According to PBEsol on HSE06 geometries, N on O's site next to Sr on La's site in hexagonal La2O3 (space group P-3m1) (charge +3, spin 1/2, on the O site with 4 La at a mean 2.39 Å, about C1 symmetry, nucleus: Sr with 7 O at 2.42 to 2.86 Å and 1 N at 2.66 Å, part of the defect, 2.66 Å from the atom with the most spin) (remark: the isotropic part lacks core polarization) has an isotropic ⁸⁷Sr hyperfine coupling constant of -5.27 MHz and a ⁸⁷Sr anisotropic hyperfine coupling b (A∥ = a + 2b) of -0.55 MHz.
At the r2SCAN on HSE06 geometries level, Sr on Hf's site next to W on Hf's site in HfZrO4 (space group Pc) (polar orthorhombic phase, Hf and Zr in alternate (001) planes, charge +1, spin 1/2, about C1 symmetry, nucleus: Sr with 8 O at 2.31 to 3.04 Å, part of the defect, 2.32 Å from the atom with the most spin) (remark: this charge is never the stable one; the isotropic part lacks core polarization) shows an isotropic ⁸⁷Sr hyperfine coupling constant of -24.5 MHz and a ⁸⁷Sr anisotropic hyperfine coupling b (A∥ = a + 2b) of -6.99 MHz.